Formula, Space group, Method, Remark, Enthalpy of formation [eV/atom]
Ba₂SnOS₃, "Immm, #71", SevenNet-0+D3(BJ) (machine-learned potential), -, -1.74
Fe5Ni6Al, Immm, DFT-PBEsol, -, -0.15
Mo₂RuNiSi₂, "F-43m, #216", DFT-PBEsol, -, -0.10
Sn₃Ge₂SiN₈, "R3m, #160", DFT-PBEsol, -, -0.05
MnFe₃Ni₈, "Fmmm, #69", WC, doubtful: it includes the strain energy of another functional's geometry, -0.05
CsRbPdSi₂, "P3m1, #156", DFT-PBEsol, -, 0.04
SrTiP₂O₈, "C2/c, #15", DFT-PBEsol, -, -2.75
YCuTe2, C2/m, DFT-PBEsol, -, -0.91